Computed values

| crystal | symmetry | system | theory | remark | result | experiment |
|---|---|---|---|---|---|---|
| L11 PtCu | R-3m | (10-10) surface, 4.7 Å film | DFT-PBE | - | surface energy 1.77 J/m² | - |
| Ta2BP | - | (11-20) film, about 8 Å thick (on the ordered crystal's own axes) | WC | - | work function 4.48 eV | - |
| zinc-blende ZnSe | F-43m | (110) surface, 9.8 Å film | revPBE | - | ionization energy 5.48 eV | ionisation energy = 6.82 eV ((110) face, photothreshold) |
| Al6P2Sb3As | Cm | - | DFT-PBE | - | formation energy -0.33 eV per atom | - |
| Hf$_{6}$CN$_{5}$ | C2/m | (100) surface, thickness t = 13.5 Å | AM05 | - | density of states within about 0.2 eV of the Fermi level 0.245 states/eV per atom | - |
| ordered Zn$_{0.25}$Cd$_{0.75}$Se | I$\bar{4}$2m | sheet, 5-layer stack | HSE06@PBE | - | electron affinity 4.60 eV | - |
| TiTaNbC$_{3}$ | P2/m | neutral missing Ti atom, 24 atoms/cell | DFT-PBE | - | density of states within about 0.4 eV of the Fermi level 0.277 states/eV per atom | - |
| Fe | Fm$\bar{3}$m | (111) surface, thickness t = 11.8 Å | DFT (LDA) | doubtful | surface energy 3.57 J/m² | Fe (phase not stated): mean surface energy = 1.915 J/m² (at high temperature, in vacuum or inert gas, zero creep) |
| NaPF6 | R-3 | neutral Na vacancy, 32-atom cell | DFT-PBEsol | - | net spin moment of the cell 1 μB; largest spin moment on one atom 0.068 μB | - |
| InGaN2 | P3m1 | neutral N vacancy (next to 1 Ga and 3 In), 32-atom cell | DFT-PBEsol | - | mean outward shift of the defect site's first shell of neighbours -0.053 Å; largest shift of a host atom 0.154 Å | - |
| Co | Fm-3m | (001) surface, 3.5 Å film | revPBE | doubtful: it includes the strain energy of another functional's geometry | surface energy 2.66 J/m² | Co (Fm-3m): mean surface energy = 2.282 J/m² (high temperature, near melting point) |
| Nb$_{2}$CN | Imm2 | (100) surface, thickness t = 4.5 Å | DFT-PBE | - | mean distance to the nearest neighbour 2.100 Å; distance between the film's outermost nuclei 2.786 Å; shortest distance between two atoms 2.031 Å | - |
| Si$_{3}$GeSn$_{2}$ | P3m1 | neutral missing Sn atom (site 2 of 2), 24 atoms/cell | DFT-r2SCAN | - | mean outward shift of the defect site's first shell of neighbours -0.468 Å; largest shift of a host atom 0.567 Å | - |
| ordered Hf$_{0.25}$Zr$_{0.25}$Ti$_{0.5}$O$_{2}$ | Pmm2 | neutral native Zr interstitial, 24-atom supercell, referenced to the pure elements | DFT-PBE | - | formation energy 1.70 eV | - |
| scheelite ZrGeO$_{4}$ | - | (001) surface, thickness t = 10.5 Å | DFT-PBEsol | - | calculated smallest direct gap 3.927 eV | - |
| ordered Sn$_{0.25}$Ge$_{0.5}$Si$_{0.25}$O$_{2}$ | P$\bar{1}$ | - | DFT-PBEsol | - | volume 9.7 Å³ per atom | - |